According to r²SCAN+rVV10, a surface Ir atom (bonded to 9 Ir, and to O of the adsorbate; 0.1 Å above the adsorbate-free surface's top heavy atom; one of 4 alike) beside the adsorbed product of the step O2 → O* + O* (O2 dissociates at its O-O bond) on bare Ir(111) surface (at a coverage of 0.98/nm²) (remark: the product may have lower forms) has a length of the shortest iridium–iridium bond of 2.65 Å, a longest Ir–Ir bond length of 2.82 Å and a bond length between surface Ir and adsorbate O of 2.03 Å.